Calculated properties

Formula, Space group, Case, Theory, Remark, Result
"H-passivated Ge(100)-(2×1), each dimer atom bonded to one H", -, "reaction Ge-H* + Ti(NMe2)4 → Ge-Ti(NMe2)3* + HNMe2 (ligand exchange on a hydrogen-ended surface), 1.28 nm² cell", r2SCAN+rVV10, -, H-N distance at the transition state (a bond that the reaction forms) 1.41 Å; Ti-Ge distance at the transition state (a bond that the reaction forms) 4.35 Å; Ge-H distance at the transition state (a bond that the reaction breaks) 1.77 Å; Ti-N distance at the transition state (a bond that the reaction breaks) 2.00 Å; lower bound on the transition state's imaginary frequency 818 cm-1
Ta₂N, "P-31m, No. 162", "boron interstitial migration, at rest B takes a site of N and pushes that atom out, at the highest saddle for diffusion in three dimensions, B next to 5 Ta, host N displaced off the lattice sites", r2SCAN, -, Bader charge of B -1.22 e; Bader volume of B 11.2 Å³
the reaction cyclo[CH(SiCl2)CHCHCHCH]* → cyclo[CH(SiCl)CHCHCHCH]* + Cl* on Si-terminated HfSi(210) (axes b < c < a), -, -, harmonic transition-state theory on RPBE//rev-vdW-DF2, -, "log10 of the forward rate constant in s⁻¹ (200 °C) 12.3; log10 of the forward rate constant in s⁻¹ (300 °C) 12.4; log10 of the forward rate constant in s⁻¹ (400 °C) 12.5; log10 of the backward rate constant in s⁻¹ (300 °C, per site at unit coverages) 7.4"
gas-phase ion-pair formation e⁻ + NMe2Pr → nPr⁻ + NMe2⁺ (rearranged) + e⁻, -, "parent molecule: N,N-dimethylpropylamine", r2SCAN-D4//ωB97X-D3(BJ), not checked against measurements, thermochemical threshold energy at 0 K 9.07 eV
α-Al₂O₃, "R-3c, No. 167", "C(O)-Cuᵢ associate, charge -1, atom: C with 4 Al at 1.86 to 1.95 Å and 1 Cu at 1.89 Å, part of the defect", HSE06 ΔSCF on r2SCAN geometries, such values missed their lab check, core-level C 1s binding-energy shift (relative to C on Al's site at charge +1) -13.14 eV
Cl added to a regular Si-Si bond near the interface of SiO₂ on Si-strained Si₀.₇₅Ge₀.₂₅(001), -, 1.6 Å into the Si0.75Ge0.25 from interface 1, HISS, one site in one model; the passivant doesn't stay bonded at the defect; its depth differs with its charge; not checked against measurements, binding energy (positive if bound) relative to a free Cl atom (Fermi level at the CBM of Si0.75Ge0.25) 1.94 eV
TiN, Fm-3m, Pd on Ti's site at the coherent twin boundary through the cations on (111), r2SCAN, not checked against measurements; the reference site may not be converged; a lower structure may be missing, "segregation energy (on the site nearest the fault plane, negative if bound) -0.535 eV; change in the fault energy per 1% of sites (estimated for a dilute random solution) 0.4 mJ/m²"
protonolysis reaction NiCl₂(g) + HI(g) → NiClI(g) + HCl(g), -, -, PBE0-D3(BJ)//ωB97X-D3(BJ), the same calculation in ωB97M-V missed its lab check on transition metals' reaction enthalpies, reaction enthalpy at 298 K -21.4 kJ/mol